{"formula": "Ge(100)-(2×1) saturated with coadsorbed OH and H (one of each per dimer, OH in a same-side arrangement along the row)", "case": "etch step (*Ge)2(*GeH)Ge(OH) + HCl(g) → (*Ge)2GeCl(OH) + *GeH2 (HCl breaking the Ge-Ge dimer bond), the Ge atom with initial neighbours O 1.80 Å, Ge 2.44 Å, Ge 2.45 Å, Ge 2.51 Å, cleaving its 2.51 Å bond, 1.28 nm² slab cell", "xc": "transition-state theory on rev-vdW-DF2//r2SCAN+rVV10", "remark": "r2SCAN+rVV10 missed its lab check on barriers; a higher saddle may lie on the way; a lower path may exist", "log10 of the rate of crossing the barrier in s⁻¹ (from the gas at 1 Torr, per free site, 250 °C)": -4.2, "log10 of the rate of crossing the barrier in s⁻¹ (from the gas at 1 Torr, per free site, 600 °C)": -1.3}
{"formula": "α-cristobalite SiO2(101) with 4.9 single silanols per nm²", "case": "reaction O-Co(C5H5)* + H2 → O-CoH* + CpH (co-reactant's ligand exchange; following O-H* + CoCp2 → O-Co(C5H5)* + CpH; the grafted Co is bonded to one O and one OH of the surface), 1.63 nm² cell", "xc": "transition-state theory on RPBE//r2SCAN+rVV10", "remark": "r2SCAN+rVV10 missed its lab check on barriers; a spin crossing wasn't calculated; its electronic state is in doubt; the products lie above the transition state; the reference surface isn't in its lowest form", "log10 of the rate of crossing the barrier in s⁻¹ (from the gas at 1 Torr, per free site, 100 °C)": -3.4, "log10 of the rate of crossing the barrier in s⁻¹ (from the gas at 1 Torr, per free site, 200 °C)": -2.0, "log10 of the rate of crossing the barrier in s⁻¹ (from the gas at 1 Torr, per free site, 300 °C)": -1.1, "log10 of the rate of crossing the barrier in s⁻¹ (from the gas at 1 Torr, per free site, 400 °C)": -0.4}
{"formula": "θ-TaN(0001), with a full layer of NH in the places of the next N", "case": "reaction N-Ta(NtBu)(NEt2)2* + H → N-Ta(NtBu)(NEt2)* + HNEt2 (ligand's removal by a hydrogen atom; following N-H* + Ta(NtBu)(NEt2)3 → N-Ta(NtBu)(NEt2)2* + HNEt2; the grafted Ta is bonded to one N of the surface), 0.89 nm² simulation cell", "xc": "transition-state theory on RPBE//r2SCAN+rVV10", "remark": "not checked against measurements; its electronic state is in doubt", "log10 of the rate of crossing the barrier in s⁻¹ (from the gas at 1 Torr, per free site, 400 °C)": 3.1, "log10 of the rate constant of crossing the barrier in s⁻¹ (from the adsorbed state, 100 °C)": 1.1, "log10 of the rate constant of crossing the barrier in s⁻¹ (from the adsorbed state, 200 °C)": 3.7, "log10 of the rate constant of crossing the barrier in s⁻¹ (from the adsorbed state, 300 °C)": 5.4, "log10 of the rate constant of crossing the barrier in s⁻¹ (from the adsorbed state, 400 °C)": 6.6}
{"formula": "bare InP (110) surface", "case": "reaction SiH4(g) → SiH3* + H* (dissociative adsorption; SiH3 goes to the P atom and H to the In atom) at two top atoms that face each other across a trough (bare In and bare P), computational cell spanning 1.47 nm^2", "xc": "transition-state theory on rev-vdW-DF2//r2SCAN+rVV10", "remark": "r2SCAN+rVV10 missed its lab check on barriers", "log10 of the rate of crossing the barrier in s⁻¹ (from the gas at 1 Torr, per free site, 400 °C)": 1.0, "log10 of the rate of crossing the barrier in s⁻¹ (from the gas at 1 Torr, per free site, 550 °C)": 1.2, "log10 of the rate of crossing the barrier in s⁻¹ (from the gas at 1 Torr, per free site, 700 °C)": 1.4, "log10 of the rate constant of crossing the barrier in s⁻¹ (from the adsorbed state, 400 °C)": 7.7, "log10 of the rate constant of crossing the barrier in s⁻¹ (from the adsorbed state, 550 °C)": 8.2, "log10 of the rate constant of crossing the barrier in s⁻¹ (from the adsorbed state, 700 °C)": 8.6}
{"formula": "(2×1)-reconstructed Si(100) surface with each dimer atom capped by a single F", "case": "etch step CF3(g) → CF3 (on the site's neighbour Si), with none of the surface's bonds parted (the first reaction of CF3• near the Si-Si back bond of (*Si)2(*SiF)SiF), lateral cell size: 1.18 nm²", "xc": "transition-state theory on HSE06-D3(BJ)//r2SCAN+rVV10 with a CCSD(T) cluster correction", "remark": "this method missed its lab check on barriers; another bond may react more easily; semilocal DFT tends to lower or remove radicals' barriers", "log10 of the rate of crossing the barrier in s⁻¹ (from the gas at 1 Torr, per free site, 25 °C)": -6.2, "log10 of the rate of crossing the barrier in s⁻¹ (from the gas at 1 Torr, per free site, 250 °C)": -3.0, "log10 of the rate of crossing the barrier in s⁻¹ (from the gas at 1 Torr, per free site, 600 °C)": -1.1, "log10 of the rate constant of crossing the barrier in s⁻¹ (from the adsorbed state, 25 °C)": 2.3, "log10 of the rate constant of crossing the barrier in s⁻¹ (from the adsorbed state, 250 °C)": 6.2}
{"formula": "TiN(111) terminated by a full NH layer at the next N lattice sites", "case": "reaction N-Ti(NEtMe)3* + NH3 → N-Ti(NH2)(NEtMe)2* + HNEtMe (co-reactant's ligand exchange; following N-H* + Ti(NEtMe)4 → N-Ti(NEtMe)3* + HNEtMe; the grafted Ti is bonded to one N of the surface), 0.93 nm² simulation cell", "xc": "transition-state theory on RPBE//r2SCAN+rVV10", "remark": "r2SCAN+rVV10 missed its lab check on barriers; a lower path may exist", "log10 of the rate of crossing the barrier in s⁻¹ (from the gas at 1 Torr, per free site, 100 °C)": -30.1, "log10 of the rate of crossing the barrier in s⁻¹ (from the gas at 1 Torr, per free site, 200 °C)": -23.3, "log10 of the rate of crossing the barrier in s⁻¹ (from the gas at 1 Torr, per free site, 300 °C)": -18.9, "log10 of the rate of crossing the barrier in s⁻¹ (from the gas at 1 Torr, per free site, 400 °C)": -15.8}
{"formula": "clean RuO2(110)", "case": "etch step CF4(g) → CF3 (on 1 Ru) + F (on 1 Ru), where the CF3 is held only through its F, with no bond from its C to the surface (CF4 breaking its C-F bond), in-plane supercell area: 1.18 nm2", "xc": "transition-state theory on r2SCAN+rVV10", "remark": "not checked against measurements; r2SCAN+rVV10's magnetism here may be an artefact", "log10 of the rate of crossing the barrier in s⁻¹ (from the gas at 1 Torr, per free site, 25 °C)": -15.3, "log10 of the rate of crossing the barrier in s⁻¹ (from the gas at 1 Torr, per free site, 250 °C)": -7.6, "log10 of the rate of crossing the barrier in s⁻¹ (from the gas at 1 Torr, per free site, 600 °C)": -3.3, "log10 of the rate constant of crossing the barrier in s⁻¹ (from the adsorbed state, 25 °C)": -12.8, "log10 of the rate constant of crossing the barrier in s⁻¹ (from the adsorbed state, 250 °C)": -1.8, "log10 of the rate constant of crossing the barrier in s⁻¹ (from the adsorbed state, 600 °C)": 4.1}
{"formula": "Si0.5Ge0.5(100)-(2×1), with one H on each dimer atom", "case": "etch step H2O2(g) → H2O (near the surface, with no covalent bond to it) + O (on the site's neighbour Ge and a further Ge), with the surface's Ge-Ge parted (the first reaction of H2O2 near the Si-Ge back bond of (*Ge)(*GeH)(*Si)SiH), near the site: one Ge that starts bonded to Si at 2.40, Ge at 2.43, Ge at 2.45 and Ge at 2.45 Å, 1.22 nm² cell", "xc": "transition-state theory on HSE06-D3(BJ)//r2SCAN+rVV10", "remark": "r2SCAN+rVV10 missed its lab check on barriers; another bond may react more easily; one random arrangement of the alloy", "log10 of the rate of crossing the barrier in s⁻¹ (from the gas at 1 Torr, per free site, 25 °C)": -12.2, "log10 of the rate of crossing the barrier in s⁻¹ (from the gas at 1 Torr, per free site, 250 °C)": -5.6, "log10 of the rate of crossing the barrier in s⁻¹ (from the gas at 1 Torr, per free site, 600 °C)": -1.9, "log10 of the rate constant of crossing the barrier in s⁻¹ (from the adsorbed state, 25 °C)": -6.5, "log10 of the rate constant of crossing the barrier in s⁻¹ (from the adsorbed state, 250 °C)": 1.7, "log10 of the rate constant of crossing the barrier in s⁻¹ (from the adsorbed state, 600 °C)": 6.1}
{"formula": "hydroxylated α-Al2O3(0001) with 15.3 bridging OH per nm²", "case": "reaction O-H* + Si3H8 → O-SiH2(SiH3)* + SiH4 (first ligand exchange), computational cell spanning 1.37 nm^2", "xc": "transition-state theory on RPBE//r2SCAN+rVV10", "remark": "r2SCAN+rVV10 missed its lab check on barriers", "log10 of the rate of crossing the barrier in s⁻¹ (from the gas at 1 Torr, per free site, 100 °C)": -31.4, "log10 of the rate of crossing the barrier in s⁻¹ (from the gas at 1 Torr, per free site, 200 °C)": -24.8, "log10 of the rate of crossing the barrier in s⁻¹ (from the gas at 1 Torr, per free site, 300 °C)": -20.5, "log10 of the rate of crossing the barrier in s⁻¹ (from the gas at 1 Torr, per free site, 400 °C)": -17.4}
{"formula": "amorphous HfO2 surface with an OH density of 6.7 nm⁻²", "case": "etch step *Hf + *OH + HCl(g) → *Hf-Cl + H2O(g) (HCl turning OH into H2O), in-plane supercell area: 1.19 nm2", "xc": "transition-state theory on ωB97M-V//r2SCAN+rVV10", "remark": "not checked against measurements; a barrierless path may exist; a higher saddle may lie on the way; a lower path may exist; one patch of a glass that a learned potential made; the products lie above the transition state; the saddle covers only a later part of the step", "log10 of the rate of crossing the barrier in s⁻¹ (from the gas at 1 Torr, per free site, 250 °C)": 4.7, "log10 of the rate of crossing the barrier in s⁻¹ (from the gas at 1 Torr, per free site, 600 °C)": 3.4, "log10 of the rate constant of crossing the barrier in s⁻¹ (from the start of the path, 25 °C)": 11.6, "log10 of the rate constant of crossing the barrier in s⁻¹ (from the start of the path, 250 °C)": 11.8, "log10 of the rate constant of crossing the barrier in s⁻¹ (from the start of the path, 600 °C)": 12.0}
{"formula": "anatase TiO2(001) with a terminal hydroxyl coverage of 4.7 OH/nm²", "case": "reaction O-TiF3* + H2O → O-TiF2(OH)* + HF (co-reactant's ligand exchange; following O-H* + TiF4 → O-TiF3* + HF; the grafted Ti is bonded to one O and one OH of the surface), 1.28 nm² simulation cell", "xc": "transition-state theory on ωB97M-V//r2SCAN+rVV10", "remark": "r2SCAN+rVV10 missed its lab check on barriers; the products lie above the transition state", "log10 of the rate of crossing the barrier in s⁻¹ (from the gas at 1 Torr, per free site, 100 °C)": -1.0, "log10 of the rate of crossing the barrier in s⁻¹ (from the gas at 1 Torr, per free site, 200 °C)": -0.5, "log10 of the rate of crossing the barrier in s⁻¹ (from the gas at 1 Torr, per free site, 300 °C)": -0.2, "log10 of the rate of crossing the barrier in s⁻¹ (from the gas at 1 Torr, per free site, 400 °C)": 0.1, "log10 of the rate constant of crossing the barrier in s⁻¹ (from the adsorbed state, 100 °C)": 1.3, "log10 of the rate constant of crossing the barrier in s⁻¹ (from the adsorbed state, 200 °C)": 3.5}
{"formula": "otherwise H-terminated 4H-SiC(000-1)", "case": "reaction SiF4(g) → SiF3* + F* (dissociative adsorption) at two neighbouring top atoms (bare C and bare C), 0.98 nm² simulation cell", "xc": "transition-state theory on HSE06-D3(BJ)//r2SCAN+rVV10", "remark": "r2SCAN+rVV10 missed its lab check on barriers; a barrierless path may exist; a lower path may exist; its electronic state is in doubt", "log10 of the rate of crossing the barrier in s⁻¹ (from the gas at 1 Torr, per free site, 1100 °C)": 1.0, "log10 of the rate of crossing the barrier in s⁻¹ (from the gas at 1 Torr, per free site, 1350 °C)": 1.4, "log10 of the rate of crossing the barrier in s⁻¹ (from the gas at 1 Torr, per free site, 1600 °C)": 1.6}
{"formula": "clean AlN(000-1)-2×2 with Al adatoms", "case": "reaction NH2N(CH3)2(g) → NH2* + N(CH3)2* (dissociative adsorption; NH2 goes to the N rest atom and N(CH3)2 to the Al adatom) at an adatom and the nearest rest atom (bare Al and bare N), 1.00 nm² cell", "xc": "transition-state theory on rev-vdW-DF2//r2SCAN+rVV10", "remark": "r2SCAN+rVV10 missed its lab check on barriers", "log10 of the rate of crossing the barrier in s⁻¹ (from the gas at 1 Torr, per free site, 1350 °C)": 4.5, "log10 of the rate of crossing the barrier in s⁻¹ (from the gas at 1 Torr, per free site, 1600 °C)": 4.2, "log10 of the rate constant of crossing the barrier in s⁻¹ (from the adsorbed state, 1100 °C)": 8.8, "log10 of the rate constant of crossing the barrier in s⁻¹ (from the adsorbed state, 1350 °C)": 9.5, "log10 of the rate constant of crossing the barrier in s⁻¹ (from the adsorbed state, 1600 °C)": 10.0}
{"formula": "clean InAs(001)-β2(2×4)", "case": "reaction PH3(g) → PH2* + H* (dissociative adsorption; PH2 goes to the In atom and H to the As atom) at a threefold atom at the trench's edge and the dimer atom that it bears (bare In and bare As), 2.96 nm² cell", "xc": "transition-state theory on rev-vdW-DF2//r2SCAN+rVV10", "remark": "r2SCAN+rVV10 missed its lab check on barriers", "log10 of the rate of crossing the barrier in s⁻¹ (from the gas at 1 Torr, per free site, 400 °C)": -2.2, "log10 of the rate of crossing the barrier in s⁻¹ (from the gas at 1 Torr, per free site, 550 °C)": -1.3, "log10 of the rate of crossing the barrier in s⁻¹ (from the gas at 1 Torr, per free site, 700 °C)": -0.6, "log10 of the rate constant of crossing the barrier in s⁻¹ (from the adsorbed state, 400 °C)": 4.0, "log10 of the rate constant of crossing the barrier in s⁻¹ (from the adsorbed state, 550 °C)": 5.4, "log10 of the rate constant of crossing the barrier in s⁻¹ (from the adsorbed state, 700 °C)": 6.5}
{"formula": "LaCl3 (10-10)", "case": "ligand transfer Cl* + H(Me2amd) → Me2amd* + HCl (Me2amd = N,N'-dimethylacetamidinate), which hands Me2amd to a top La atom (originally bonded to 8 Cl), in-plane supercell area: 1.96 nm2", "xc": "transition-state theory on r2SCAN+rVV10", "remark": "this method missed its lab check on barriers; a lower path may exist; the products lie above the transition state", "log10 of the rate of crossing the barrier in s⁻¹ (from the gas at 1 Torr, per free site, 350 °C)": -2.8, "log10 of the rate constant of crossing the barrier in s⁻¹ (from the adsorbed state, 150 °C)": -7.2, "log10 of the rate constant of crossing the barrier in s⁻¹ (from the adsorbed state, 250 °C)": -3.3, "log10 of the rate constant of crossing the barrier in s⁻¹ (from the adsorbed state, 350 °C)": -0.7}
{"formula": "β-Si3N4 (0001) surface with NH2 and NH densities of 6.0 and 6.0 nm⁻², respectively", "case": "reaction Co(CO)3(NO) → Co(CO)2(NO)* + CO (neutral ligand's displacement), 1.50 nm² simulation cell", "xc": "transition-state theory on r2SCAN+rVV10", "remark": "not checked against measurements; a higher saddle may lie on the way", "log10 of the rate of crossing the barrier in s⁻¹ (from the gas at 1 Torr, per free site, 100 °C)": -8.6, "log10 of the rate of crossing the barrier in s⁻¹ (from the gas at 1 Torr, per free site, 200 °C)": -6.6, "log10 of the rate of crossing the barrier in s⁻¹ (from the gas at 1 Torr, per free site, 300 °C)": -5.2, "log10 of the rate of crossing the barrier in s⁻¹ (from the gas at 1 Torr, per free site, 400 °C)": -4.2, "log10 of the rate constant of crossing the barrier in s⁻¹ (from the adsorbed state, 100 °C)": -1.9, "log10 of the rate constant of crossing the barrier in s⁻¹ (from the adsorbed state, 200 °C)": 1.2}
{"formula": "YF3 (010)", "case": "ligand transfer F* + Si(CH3)4 → CH3* + SiF(CH3)3, which hands CH3 to a top Y atom (originally bonded to 8 F), in-plane supercell area: 1.66 nm2", "xc": "transition-state theory on HSE06-D3(BJ)//r2SCAN+rVV10", "remark": "r2SCAN+rVV10 missed its lab check on barriers", "log10 of the rate of crossing the barrier in s⁻¹ (from the gas at 1 Torr, per free site, 150 °C)": -21.9, "log10 of the rate of crossing the barrier in s⁻¹ (from the gas at 1 Torr, per free site, 250 °C)": -17.6, "log10 of the rate of crossing the barrier in s⁻¹ (from the gas at 1 Torr, per free site, 350 °C)": -14.7, "log10 of the rate constant of crossing the barrier in s⁻¹ (from the adsorbed state, 150 °C)": -15.9, "log10 of the rate constant of crossing the barrier in s⁻¹ (from the adsorbed state, 250 °C)": -10.7, "log10 of the rate constant of crossing the barrier in s⁻¹ (from the adsorbed state, 350 °C)": -7.2}
{"formula": "HfF4 (-111)", "case": "ligand transfer F* + SiCl2(CH3)2 → Cl* + SiFCl(CH3)2, which hands Cl to a top Hf atom (originally bonded to 6 F), in-plane supercell area: 1.78 nm2", "xc": "transition-state theory on r2SCAN+rVV10", "remark": "this method missed its lab check on barriers", "log10 of the rate of crossing the barrier in s⁻¹ (from the gas at 1 Torr, per free site, 150 °C)": 0.2, "log10 of the rate of crossing the barrier in s⁻¹ (from the gas at 1 Torr, per free site, 250 °C)": 0.1, "log10 of the rate of crossing the barrier in s⁻¹ (from the gas at 1 Torr, per free site, 350 °C)": 0.0, "log10 of the rate constant of crossing the barrier in s⁻¹ (from the adsorbed state, 150 °C)": 6.0, "log10 of the rate constant of crossing the barrier in s⁻¹ (from the adsorbed state, 250 °C)": 7.1, "log10 of the rate constant of crossing the barrier in s⁻¹ (from the adsorbed state, 350 °C)": 7.9}
{"formula": "(11-20)-oriented α-AlF3", "case": "ligand transfer F* + SiCl4 → Cl* + SiFCl3, which hands Cl to a top Al atom (originally bonded to 5 F), in-plane supercell area: 1.39 nm2", "xc": "transition-state theory on rev-vdW-DF2//r2SCAN+rVV10", "remark": "r2SCAN+rVV10 missed its lab check on barriers", "log10 of the rate of crossing the barrier in s⁻¹ (from the gas at 1 Torr, per free site, 150 °C)": 1.1, "log10 of the rate of crossing the barrier in s⁻¹ (from the gas at 1 Torr, per free site, 250 °C)": 0.9, "log10 of the rate of crossing the barrier in s⁻¹ (from the gas at 1 Torr, per free site, 350 °C)": 0.8, "log10 of the rate constant of crossing the barrier in s⁻¹ (from the adsorbed state, 150 °C)": 7.3, "log10 of the rate constant of crossing the barrier in s⁻¹ (from the adsorbed state, 250 °C)": 8.2, "log10 of the rate constant of crossing the barrier in s⁻¹ (from the adsorbed state, 350 °C)": 8.8}
{"formula": "clean (001) facet of m-WO3", "case": "etch step CH3Cl(g) → CH3 (on 1 O) + Cl (on 1 W) (CH3Cl breaking its C-Cl bond), in-plane supercell area: 1.08 nm2", "xc": "transition-state theory on rev-vdW-DF2//r2SCAN+rVV10", "remark": "not checked against measurements", "log10 of the rate of crossing the barrier in s⁻¹ (from the gas at 1 Torr, per free site, 25 °C)": -17.9}
{"formula": "hydroxylated β-Ga2O3(010), with 5.8 terminal OH and 5.8 bridging OH per nm²", "case": "reaction OH* + H2O2 → OOH* + H2O (surface group's replacement), 1.37 nm² cell", "xc": "transition-state theory on HSE06-D3(BJ)//r2SCAN+rVV10", "remark": "not checked against measurements; the products lie above the transition state", "log10 of the rate of crossing the barrier in s⁻¹ (from the gas at 1 Torr, per free site, 300 °C)": 4.9, "log10 of the rate of crossing the barrier in s⁻¹ (from the gas at 1 Torr, per free site, 400 °C)": 4.3, "log10 of the rate constant of crossing the barrier in s⁻¹ (from the adsorbed state, 100 °C)": 7.8, "log10 of the rate constant of crossing the barrier in s⁻¹ (from the adsorbed state, 200 °C)": 8.8, "log10 of the rate constant of crossing the barrier in s⁻¹ (from the adsorbed state, 300 °C)": 9.4, "log10 of the rate constant of crossing the barrier in s⁻¹ (from the adsorbed state, 400 °C)": 9.9}
{"formula": "hydrogen-terminated diamond(100) (2×1), a single H on every dimer atom", "case": "etch step Cl2(g) → 2 Cl (near the surface, with no covalent bond to it), with none of the surface's bonds parted (the first reaction of Cl2 near the C-C dimer bond of (*C)2(*CH)CH), in-plane supercell area: 1.01 nm2", "xc": "transition-state theory on r2SCAN+rVV10", "remark": "this method missed its lab check on barriers; a spin crossing wasn't calculated; another bond may react more easily; its electronic state is in doubt", "log10 of the rate of crossing the barrier in s⁻¹ (from the gas at 1 Torr, per free site, 25 °C)": -15.7, "log10 of the rate of crossing the barrier in s⁻¹ (from the gas at 1 Torr, per free site, 250 °C)": -7.4, "log10 of the rate of crossing the barrier in s⁻¹ (from the gas at 1 Torr, per free site, 600 °C)": -2.9, "log10 of the rate constant of crossing the barrier in s⁻¹ (from the adsorbed state, 25 °C)": -9.3, "log10 of the rate constant of crossing the barrier in s⁻¹ (from the adsorbed state, 250 °C)": 0.0}
{"formula": "rutile SnO2(110) fluorinated to a coverage of 9.3 F atoms/nm²", "case": "ligand transfer F* + HCl → Cl* + HF, which hands Cl to a top Sn atom (originally bonded to 5 O and 1 F), in-plane supercell area: 1.29 nm2", "xc": "transition-state theory on rev-vdW-DF2//r2SCAN+rVV10", "remark": "r2SCAN+rVV10 missed its lab check on barriers; sensitive to the slab's thickness", "log10 of the rate of crossing the barrier in s⁻¹ (from the gas at 1 Torr, per free site, 150 °C)": -4.3, "log10 of the rate of crossing the barrier in s⁻¹ (from the gas at 1 Torr, per free site, 250 °C)": -3.0, "log10 of the rate of crossing the barrier in s⁻¹ (from the gas at 1 Torr, per free site, 350 °C)": -2.1, "log10 of the rate constant of crossing the barrier in s⁻¹ (from the adsorbed state, 150 °C)": 1.8, "log10 of the rate constant of crossing the barrier in s⁻¹ (from the adsorbed state, 250 °C)": 3.6, "log10 of the rate constant of crossing the barrier in s⁻¹ (from the adsorbed state, 350 °C)": 4.8}
{"formula": "InF3 (01-12)", "case": "ligand transfer F* + SiCl3(CH3) → Cl* + SiFCl2(CH3), which hands Cl to a top In atom (originally bonded to 6 F), in-plane supercell area: 1.17 nm2", "xc": "transition-state theory on rev-vdW-DF2//r2SCAN+rVV10", "remark": "r2SCAN+rVV10 missed its lab check on barriers", "log10 of the rate of crossing the barrier in s⁻¹ (from the gas at 1 Torr, per free site, 150 °C)": 1.4, "log10 of the rate of crossing the barrier in s⁻¹ (from the gas at 1 Torr, per free site, 250 °C)": 1.4, "log10 of the rate of crossing the barrier in s⁻¹ (from the gas at 1 Torr, per free site, 350 °C)": 1.3, "log10 of the rate constant of crossing the barrier in s⁻¹ (from the adsorbed state, 150 °C)": 9.1, "log10 of the rate constant of crossing the barrier in s⁻¹ (from the adsorbed state, 250 °C)": 9.8, "log10 of the rate constant of crossing the barrier in s⁻¹ (from the adsorbed state, 350 °C)": 10.3}